Task: estimate the r2SCAN on r2SCAN+rVV10 geometries result for a surface In atom (bonded to 5 O and F; 1.3 Å below the surface's top heavy atom; one of 3 alike) of fluorinated bixbyite In2O3(111), with 3.4 bridging F per nm².
Answer: Bader charge of In (ground state) 1.97 e and Bader charge of In (with the core hole, counting its charge) 2.39 e

Q: What does r²SCAN give for Cl on P's site in zinc-blende InP [F-43m] (charge +2)?
A: The Bader charge of In (mean over 4 atoms 2.9 Å from the defect's centre) is 0.86 e and the Bader charge of P (mean over 11 atoms 4.2 Å from the defect's centre) is -0.81 e.